Computed values

DFT (r2SCAN) gives hexagonal Zr$_6$Sb$_2$P in P$\bar{6}$2m, no. 189 a volume of 21 Å³ per atom.
DFT (r2SCAN) gives tetragonal lanthanum magnesium platinum germanide La$_2$MgPt$_3$Ge$_4$ in P$\bar{4}$m2, no. 115 a volume of 20 Å³ per atom.